First-principles data

## In4 Sb3 Se1 (I-42m), neutral selenium vacancy, 32-atom cell, from the pure elements
HSE06 results
remark: doubtful: it includes the strain energy of another functional's geometry
defect formation enthalpy ΔHf: 1.00 eV

## Cr3 Mo1 V4 (Pmmm), neutral chromium vacancy (14-fold site), 32-atom cell, from the pure elements
TM results
remark: doubtful: it includes the strain energy of another functional's geometry
defect formation enthalpy ΔHf: 3.27 eV

## Mg4PtPdGe2 (P-6m2), (11-20) surface, 8.8 Å film
r2SCAN results
remark: doubtful
WF: 4.14 eV

## Cu5 Pd1 Zn6 (Cmmm)
HSEsol results
density of states within about 0.4 eV of the Fermi energy: 0.232 states/eV per atom

## As2 Bi1 Li12 P1 (Imm2)
vdW-DF results
remark: doubtful
reciprocal of the direction-averaged inverse hole effective mass: 0.402 m_0

## Ca1 Co1 O2 (Cmmm)
HISS results
calculated E_gap: 3.70 eV

## Nb1 Ti1 Zn6 (P4/mmm)
r2SCAN results
density of states within about 0.4 eV of the Fermi energy: 0.521 states/eV per atom

## Br4 Cs2 I2 Tc1 (I4/mmm)
PET-OMAD-S (machine-learned potential) results
frequency of the lowest Γ-point optical mode (negative values denote imaginary frequencies): 34.35 cm-1

## Pb4Cd3SnSe8 (Pm), neutral Pb vacancy (site 3 of 4), 32-atom cell
r2SCAN results
calculated widest gap in the density of states around EF: 0.501 eV
calculated energy of the lowest unoccupied state relative to the highest occupied state: 0.000 eV

## Fe1 K1 S1 Se1 (P2), neutral potassium vacancy (site 1 of 2), 48-atom cell, from the pure elements
MACE-MPA-0 (machine-learned potential) results
defect formation enthalpy ΔHf: 2.06 eV

## Co8 Mo1 Ta2 W1 (P3m1), zirconium incorporated on the tantalum sublattice (next to 12 Co, 3 Ta and 1 W), 1 in 6
PBEsol results
density of states within about 0.4 eV of the Fermi energy: 1.486 states/eV per atom
spin polarization near EF: -3.45 %
net magnetic moment of the simulation cell (spin only): 3.503 μB
maximum local spin moment: 0.207 μB

## SrMg2Zn9 (C2/m), neutral Zn vacancy (site 2 of 3), 36-atom cell
vdW-DF2 results
density of states within about 0.4 eV of the Fermi energy: 0.294 states/eV per atom

## Mn1 Ni2(001) (I4₁/amd), 5.4 Å film
HSEsol results
remark: doubtful
spin polarization near EF: -15.85 %

## Bi2 Hf1 Mg1 Pt2 (Fdd2), neutral hafnium interstitial, 24-atom cell
PBEsol results
density of states within about 0.4 eV of the Fermi energy: 0.406 states/eV per atom

## Al6 Nb1 W1(010) (C2/m), 7.7 Å film
r2SCAN results
calculated E_gap: 0.00 eV

## wurtzite MgSe, bismuth incorporated on the magnesium sublattice, 1 in 24
LDA results
net magnetic moment of the simulation cell (spin only): 0.998 μB
maximum local spin moment: 0.321 μB

## Cd2ZnS3 (P63mc), (10-10) surface, 10.4 Å film
HSE06 results
calculated E_gap: 2.59 eV

## N6 Zn1 (P1), neutral zinc vacancy, 28-atom cell, Zn-rich
PBEsol results
remark: doubtful: it relaxed to a cell whose proportions differ from the given one's by over 8%
defect formation enthalpy ΔHf: 4.70 eV

## IrRh4 (I4/m), (110) surface, 4.2 Å film
HSE06 results
calculated E_gap: 0.00 eV

## Cd3 Se2 Te1(010) (Imm2), 19.8 Å film
HSE06 results
ionization potential: 5.85 eV

## ScInN2 (C2/c), Sn substituting for In, 1 in 8
r2SCAN results
calculated widest gap in the density of states around EF: 1.733 eV
calculated energy of the lowest unoccupied state relative to the highest occupied state: 0.000 eV

## Fr1 Te1 (Pbam), antimony incorporated on the tellurium sublattice, 1 in 16
HSE06 results
calculated widest gap in the density of states around EF: 0.890 eV
calculated energy of the lowest unoccupied state relative to the highest occupied state: 0.890 eV
net magnetic moment of the simulation cell (spin only): 1 μB
maximum local spin moment: 0.438 μB

## Au4 Nb1(110) (I4/m), 4.5 Å film
vdW-DF-C09 results
remark: doubtful: it includes the strain energy of another functional's geometry
specific surface energy: 1.87 J m-2

## Ag8 Rh1(001) (I4/mmm), 6.1 Å film
N12 results
remark: doubtful
density of states within about 0.2 eV of the Fermi energy: 0.355 states/eV per atom

## Mg1 Se2 Te1 Zn2 (Imm2)
HSE06 results
V/N: 26.2 Å3/atom

## Zr3TaN2 (Cmcm)
HSE06 results
remark: doubtful: it includes the strain energy of another functional's geometry
E_form: -1.23 eV per atom

## Mg2 O3 Sr1(010) (Immm), 8.3 Å film
rigid-ion Morse (force field) results
specific surface energy: 0.92 J m-2

## Cu1 Ni1 Sb2 Sr2 (P-6m2)
HSE12s results
remark: doubtful
density of states within about 0.4 eV of the Fermi energy: 0.230 states/eV per atom

## K2 P3 (Fmmm), neutral phosphorus interstitial, 30-atom cell
HSE06 results
calculated widest gap in the density of states around EF: 0.670 eV
calculated energy of the lowest unoccupied state relative to the highest occupied state: 0.670 eV
net magnetic moment of the simulation cell (spin only): 1 μB
maximum local spin moment: 0.135 μB

## Ga8 S2 Se5 Te1 (P1), neutral gallium vacancy (site 3 of 8), 32-atom cell, from the pure elements
HSE06+D3(BJ) results
remark: doubtful: it includes the strain energy of another functional's geometry
defect formation enthalpy ΔHf: 2.94 eV

## S1 Sc4 Se4 Te1 (C2/m)
r2SCAN+rVV10 results
calculated density: 4.382 g/cm^3
mean nearest-neighbor separation: 2.654 Å
unit cell dimension a: 19.04 Å
lattice parameter b: 3.885 Å
unit-cell edge length c: 6.764 Å
∠(a, c) of the conventional cell: 96.84 deg

## Ca1 N2 Sn1 (R-3m)
PET-OMAD-S (machine-learned potential) results
V/N: 12.9 Å3/atom